Compound  Symmetry  Functional  Result
Al3Zn5La2  No. 115  DFT-r2SCAN  electrons per atom (filled shells, La 5d) 2.7; band centre from the Fermi level (filled shells, La 5d) -1.92 eV; electrons per atom (filled shells, La 4f) 0.1; band centre from the Fermi level (filled shells, La 4f) -1.46 eV; electrons per atom (filled shells, Zn 3d) 9.9; band centre from the Fermi level (filled shells, Zn 3d) -7.34 eV
Cd2Rb3F7  No. 139  DFT-r2SCAN  electrons per atom (filled shells, Rb 4p) 6.0; band centre from the valence band top (filled shells, Rb 4p) -8.10 eV; electrons per atom (filled shells, Cd 4d) 9.9; band centre from the valence band top (filled shells, Cd 4d) -5.13 eV; electrons per atom (filled shells, F 2p) 5.8; band centre from the valence band top (filled shells, F 2p) -1.80 eV
Ta2MnCo  Fm-3m  DFT-r2SCAN  electrons per atom (filled shells, Ta 5d) 4.1; band centre from the Fermi level (filled shells, Ta 5d) -2.92 eV; electrons per atom (filled shells, Mn 3d) 5.9; band centre from the Fermi level (filled shells, Mn 3d) -2.01 eV; electrons per atom (filled shells, Co 3d) 7.7; band centre from the Fermi level (filled shells, Co 3d) -2.94 eV
C16H16  P21/c  r2SCAN+rVV10  electrons per atom (filled shells, C 2p) 3.1; band centre from the valence band top (filled shells, C 2p) -5.74 eV; electrons per atom (filled shells, H 1s) 0.7; band centre from the valence band top (filled shells, H 1s) -5.86 eV